Computed values

Crystal	Case	Theory	Quadrupolar coupling constant CQ of ¹¹⁵In [MHz]	Spin-up minus spin-down electron count in the atom's Voronoi cell [electrons]
cubic In2O3	Hg_{In} center, charge 0, spin 1/2, on the In site with 6 O at a mean 2.19 Å, about C2 symmetry, nucleus: In with 6 O at 2.13 to 2.23 Å, 2.21 Å from the atom with the most spin, mean of 2 alike	r²SCAN on HSE06 geometries	112	0.000